Calculated properties

Compound; Symmetry; Method; Average Co 2p3/2 binding energy (core-hole method) [eV]; Range of Co 2p3/2 core-level binding energies across sites [eV]
Co4 Fe1 Ga2 V1; #141; r2SCAN, with a core hole; 778.43; 0.00